* the gas-phase ion-pair formation e⁻ + Al(NH3) → Al⁻ + NH3⁺ + e⁻: r²SCAN-D4//ωB97X-D3(BJ) (remark: not checked against measurements; a structure keeps a stray imaginary mode) E_th (thermochemical, 0 K) 9.91 eV
* amorphous In-Ga-Zn-O (In:Ga:Zn = 2:2:1), Ga atom (bonded to 4 O; 2.32 Å from the defect) at interstitial H (charge +1; as a hydroxyl; nearest metals Ga at 2.3 Å, Ga at 2.5 Å, Ga at 2.6 Å, In at 2.7 Å and In at 3.5 Å): LAK on r²SCAN geometries (remark: such values missed their lab check; a learned potential made the glass; includes a lasting rearrangement of the glass) gallium-71 quadrupolar coupling C_Q 14.4 MHz
* gas-phase dissociation Zr(NEtMe)⁻ → Zr + NEtMe⁻: ωB97M-V//ωB97X-D3(BJ) (remark: not checked against measurements; an atom's spin-orbit lowering may be too small) dissociation energy (T = 0 K) 3.25 eV
* CaF2-type nickel disilicide, gallium incorporated on the nickel sublattice (Ga_Ni): DFT (PBEsol) (remark: not checked against measurements) change in defect formation energy at -1.5% volumetric strain under hydrostatic deformation 210 meV, change in defect formation energy at +1.5% volumetric strain under hydrostatic deformation -206 meV, formation energy relative to the unstrained crystal at -2% biaxial strain in the (001) plane 194 meV, formation energy relative to the unstrained crystal at +2% biaxial strain in the (001) plane -52 meV, strain-induced shift in formation energy, uniaxial stress along [100], ε = -1% 36 meV, strain-induced shift in formation energy, uniaxial stress along [100], ε = +1% -15 meV
* amorphous Ga-Zn oxide (Ga:Zn = 1:2), Zn atom (bonded to 4 O; 3.30 Å from the defect) at an O vacancy holding one H (charge +1; as H on metal; the missing O was bonded to 2 Ga and 1 Zn; nearest metals Ga at 1.7 Å, Zn at 2.9 Å, Ga at 3.0 Å, Zn at 3.4 Å and Zn at 3.4 Å): HSE06 on r²SCAN geometries (remark: such values missed their lab check; a learned potential made the glass) QCC C_Q for Zn-67 37.2 MHz
* Cl-terminated Si(111) with one Cl per top-layer Si atom, etch step (*Si)SiCl3 + HCl(g) → *SiH + SiCl4(g) (HCl breaking the last Si-Si back bond; once the site has reacted with 2 HCl), 1.15 nm² cell: HSE06-D3(BJ)//r²SCAN+rVV10 (remark: not checked against measurements; includes the strain of a crowded layer) adsorption energy before reaction (negative if bound) -0.17 eV, energy of reaction between the separated reactants and the separated products -2.54 eV
* the reaction SiHF3* → SiHF2* + F* on Ru/Si-terminated CsCl-type RuSi(110): optB88-vdW//rev-vdW-DF2 (remark: not checked against measurements; a pose with a barely broken bond is lower) surface reaction energy ΔE, each adsorbate in its own cell -0.49 eV
* SiI2OC(CH3)(CHC(CH3)(O))(ads) → SiIOC(CH3)(CHC(CH3)(O))(ads) + I(ads) on CoSi(100) (Co/Si-terminated): harmonic transition-state theory on RPBE//rev-vdW-DF2 (remark: an adsorbate has partly split; only an estimate, as no saddle converged) log10 k_f(200 °C) in s⁻¹ 11.7, log10 k_f(300 °C) in s⁻¹ 11.7, log10 k_f(400 °C) in s⁻¹ 11.8
* isolated Ni adatom on an unsupported InSe monolayer: hybrid DFT (HSE06) charge state with the lowest formation energy at midgap E_F 1 e, stable charge state, max. 1 e, stable charge state, min. -1 e
* hafnium monosilicide [Pnma, no. 62], 0.2 at.% excess Hf: PBEsol + transition-state theory with r²SCAN vibrations (remark: the same calculation in r2SCAN missed its lab check on diffusion in compounds; a lower path may exist) E_a of the formula-unit net-transport diffusivity (not tracer) at 300 °C, ∥ c 3.84 eV, log10[D_f.u. (cm² s⁻¹)] for net mass transport, not tracer diffusion, at 100 °C, ∥ c -54.2, log10[D_f.u. (cm² s⁻¹)] for net mass transport, not tracer diffusion, at 300 °C, ∥ c -36.1, log10[D_f.u. (cm² s⁻¹)] for net mass transport, not tracer diffusion, at 400 °C, ∥ c -31.1
* gaseous OsS⁻, quartet, anion of: osmium monosulfide: ωB97M-V//ωB97X-D3(BJ) electronic energy of the S = 5/2 state relative to the S = 3/2 state 0.28 eV
* monoclinic hafnium oxide [P21/c, no. 14], sulfur–vacancy complex (S_O–v_O), charge +2, on the O site with 3 Hf at 2.04 to 2.14 Å: DFT (r2SCAN) Bader partial charge q on one oxygen atom lying 4.0 Å from the defect center -1.31 e, Bader partial charge q on one oxygen atom lying 4.1 Å from the defect center -1.33 e, Bader partial charge q on one oxygen atom lying 5.5 Å from the defect center -1.33 e
* hexagonal La2O3 [P-3m1], F on O's site next to a vacancy of La, in its lowest form at each charge: hybrid DFT (HSE06) (remark: not checked against measurements) trace of the relaxation volume tensor for q = -2, E_F at the VBM 9.1 Å³, relaxation volume ΔV_rel of the -2 charge state, Fermi energy at the conduction band edge 7.4 Å³, linear strain dependence of the formation energy under in-plane biaxial tension on (001), defect charge -2, Fermi level pinned at the valence band edge -106 meV/%, dE_f/dε for uniaxial stress ∥ [100] (ε > 0 in tension, q = -2, E_F = E_VBM, min. over orientations) -24 meV/%, max. dE_f/dε over orientations (uniaxial stress ∥ [100], tensile ε > 0, q = -2, E_F = E_VBM) -6 meV/%
* bare W(110), bis(ethylbenzene)molybdenum adsorbed on a full inhibitor layer of trimethoxy(propyl)silane (bound by Si(nPr)(OMe)3 → SiC5H13O2* + CH2O* + ½ H2; 2.0 per nm²), less one molecule per cell,, 1.48 nm² cell, gas at 10 Pa: transition-state theory on r²SCAN+rVV10 (remark: not checked against measurements; the reference layer relaxed to a lower form; with estimated vibrations) log₁₀ of the equilibrium fractional surface coverage of the undissociated molecule at 250 °C, reactions excluded 0.0
* gas-phase dissociative electron attachment e⁻ + GaMeBr → GaMe + Br⁻: B2GP-PLYP-D3(BJ)//ωB97X-D3(BJ) (remark: not checked against measurements) E_th (thermochemical, 0 K) -0.84 eV
* gas-phase reaction In(nBu)Cl2 → InCl2 + nBu: PBE0-D3(BJ) r(In-C), leaving ligand, reactant geometry 2.146 Å, summed Wiberg-Mayer bond order to the departing ligand 0.85, relaxed bond stiffness (inverse compliance) of the bond being cleaved 187 N/m, Q_Bader(L), L = leaving ligand, reactant geometry -0.22 e, vertical electronic dissociation energy (unrelaxed fragments) 281 kJ mol⁻¹
* tetragonal PbTiO3 [P4mm], Cu on Ti's site: DFT (r2SCAN) (remark: the spin is unsure) number of unpaired electrons (q = -1) 2, number of unpaired electrons (q = -2) 1, number of unpaired electrons (q = -3) 0.0
* gas-phase dissociative ionization e⁻ + ZnEt(NH2) → Zn(NH2) + C2H5⁺ + 2 e⁻: r²SCAN-D4//ωB97X-D3(BJ) (remark: not checked against measurements) E_th (thermochemical, 0 K) 11.02 eV
* an isolated pair of neutral Xe and W atoms, lowest electronic state found, the interaction energy over the bare nuclei's repulsion: scalar-relativistic r²SCAN (remark: not checked against measurements; lacks spin-orbit coupling, which matters here) Coulomb screening function at an internuclear distance of 3.25 Å -8.13e-07
* amorphous In-Ga-Zn oxide (In:Ga:Zn = 1:3:6), O atom (bonded to 1 In, 1 Ga and 2 Zn; 3.00 Å from the defect) at an O vacancy (charge 0; the missing O was bonded to 1 In, 2 Ga and 1 Zn; nearest metals Ga at 1.6 Å, Ga at 1.7 Å, Zn at 1.8 Å, In at 2.8 Å and Ga at 3.2 Å): HSE06 on r²SCAN geometries (remark: such values missed their lab check; a learned potential made the glass) electric quadrupole coupling constant C_Q of the O-17 nucleus 1.47 MHz
* polar Pca2₁ HfO2 with cation-site fractions of 3.12% Sc and 3.12% Nb, stress-free, one quasi-random Hf30ScNbO64 cell, uniform polarization reversal with the polar and spacer layers swapping roles: r²SCAN+rVV10 (remark: not checked against measurements) ΔE between final and initial polarization states, E_final − E_initial, with dopants kept on their original sites -0.1 meV per formula unit, c-axis spontaneous polarization, half the polarization change on switching 54.0 μC/cm²
* on-surface decomposition Al(N(CH3)2)* → Al* + N(CH3)2* over Al/Ni-terminated NiAl(110): harmonic transition-state theory on RPBE//rev-vdW-DF2 (remark: the saddle has no imaginary mode on a rigid slab) log10 k_f(200 °C) in s⁻¹ -5.3, log10 k_f(300 °C) in s⁻¹ -2.3, log10 k_f(400 °C) in s⁻¹ -0.1, lg(k_rev/s⁻¹) at 300 °C, site-normalised, unit coverages 12.0
* amorphous In-Ga oxide (In:Ga = 1:1), O atom (neighbours Ga at 1.87 Å (which has 4 O), Ga at 1.91 Å (6 O), In at 2.06 Å (6 O)), defect-free, quenched sample 3, 1 eV broadening, energy scale calibrated to ZnO's measured peak: r²SCAN with a full core hole (remark: such values missed their lab check; a learned potential made the glass) onset energy of the oxygen K-edge NEXAFS spectrum at the 0.25 Mb level 532.14 eV, spectral centroid E_c of the oxygen K-edge absorption in the range 528 to 548 eV 539.07 eV, energy of the 1st of 3 peaks in the oxygen K-edge X-ray absorption spectrum 535.0 eV, position of the 2nd of 3 oxygen K-edge absorption peaks 539.3 eV, photon energy at the 3rd of 3 O K-edge absorption maxima 542.3 eV
* gas-phase abstraction Ir(MeCp)(chd) + CH3 → Ir(cyclo[CH2CHCHCHCHCH])(MeCp) + CH4, chd: 1,3-cyclohexadiene: transition-state theory with Eckart tunneling on PW6B95-D3(BJ)//ωB97X-D3(BJ) (remark: not checked against measurements) log10 rate constant (cm3 molecule-1 s-1, 100 °C, high-P limit) -16.5, log10 rate constant (cm3 molecule-1 s-1, 200 °C, high-P limit) -15.9, log10 rate constant (cm3 molecule-1 s-1, 300 °C, high-P limit) -15.5, log10 rate constant (cm3 molecule-1 s-1, 400 °C, high-P limit) -15.1
* model Ru native oxide: disordered RuO2 overlayer on Ru(0001), 3.8 OH per nm², bis(ethylcyclopentadienyl)ruthenium adsorbed on a full inhibitor layer of (dimethylamino)trimethylsilane (bound by SiMe3(NMe2) + H* → SiC3H9* + C2H7N; 2.5 per nm²), 1.57 nm² cell: optB88-vdW//r²SCAN+rVV10 (remark: not checked against measurements; its electronic state is in doubt; one patch of a glass that a learned potential made) molecular E_ads, negative for exothermic adsorption -0.94 eV
* amorphous In-Ga-Zn oxide (In:Ga:Zn = 1:1:2), Ga atom (neighbours O at 1.79, 1.82 and 1.84 Å; nearest metal Ga at 2.90 Å; 2.04 Å from the defect) at an O vacancy (charge +1; the missing O was bonded to 2 Ga and 1 Zn; nearest metals Ga at 1.6 Å, Ga at 2.0 Å, Zn at 2.3 Å, Zn at 3.5 Å and Ga at 3.6 Å): LAK on r²SCAN geometries (remark: not checked against measurements; a learned potential made the glass; the isotropic part lacks core polarization; this form is never the stable one in HSE06) ⁶⁹Ga Fermi-contact hyperfine constant 139 MHz, ⁶⁹Ga principal hyperfine coupling (smallest in magnitude) 111 MHz, ⁶⁹Ga hyperfine tensor eigenvalue of second-largest magnitude 112 MHz, largest-magnitude principal component of the gallium-69 hyperfine interaction 195 MHz
* adsorbed NH2 on Ru(0001) (cyclopentadienyl precoverage 1.9 nm⁻²), 1.59 nm² cell: rev-vdW-DF2 (remark: this method missed its lab check on clean surfaces) formation energy relative to NH3(g) and H2(g) -0.63 eV
* excess Cu atom in non-crystalline GeSe, charge +1, Fermi level at mid-gap, mean over cells' lowest sites: DD-PBE0 on r²SCAN geometries (remark: not checked against measurements; a learned potential made the glass) solution energy with a gas-phase Cu atom as reference -3.32 eV
* reaction TeHI(g) + e⁻ → TeI⁺(g) + H⁻(g) + e⁻: ωB97M-V//ωB97X-D3(BJ) (remark: not checked against measurements) E_th (thermochemical, 0 K) 10.22 eV
* monoclinic zirconia, lithium incorporated on the zirconium sublattice (Li_Zr), net spin 1 μB at charge -2 and 0 μB at charge -3: r²SCAN + one-dimensional multiphonon theory with HSE06 coupling (remark: one charge is never the lowest (negative U); the host also self-traps holes; from an extrapolated curve; near or past the s-wave limit, so it only shows fast capture; such values missed their lab check badly, and real capture can be far faster) direct NMP hole capture cross section, 300 K, charge state -3 1.8e-12 cm²
* titanium nitride [Fm-3m, no. 225], (153)-oriented surface, unreconstructed, vicinal to N-ended (111), second lowest-energy edge termination in PBEsol at midway chemical potentials, whose least coordinated atom is N with 2 neighbours, stoichiometric: r²SCAN+rVV10 on rescaled PBEsol geometries (remark: not checked against measurements; a single point with large forces left, so relaxing it would change the energy; may include a rearrangement that the flat terrace's cell can't make) surface formation energy (chemical potentials midway between the pure elements' limits) 3.75 J/m²
* GaAs [F-43m], Te on As's site at the antiphase boundary on (110), after sliding sideways from the ideal structure, charge +1, relative to its site in the bulk: PBEsol on rescaled r²SCAN geometries (VASP) (remark: not checked against measurements) segregation energy at a site with 1 arsenic and 3 gallium neighbours, 1.1 Å from the fault centre 0.171 eV, E_seg (3.0 Å from the fault midplane, coordinated by 4 Ga) 0.004 eV, E_seg (5.0 Å from the fault midplane, coordinated by 4 Ga) 0.002 eV